Ag4Hg2Sn2Se7S (Pm, No. 6)
functional: B1WC
remark: doubtful: it includes the strain energy of another functional's geometry
energy of mixing from Ag2HgSnSe4 and Ag2HgSnS4 in the Pmn21 structure: 1.382 meV/atom

Ag4Hg2Sn2Se3S5 (P1, No. 1)
functional: HSE06
remark: doubtful: it includes the strain energy of another functional's geometry
energy of mixing from Ag2HgSnSe4 and Ag2HgSnS4 in the Pmn21 structure: 1.338 meV/atom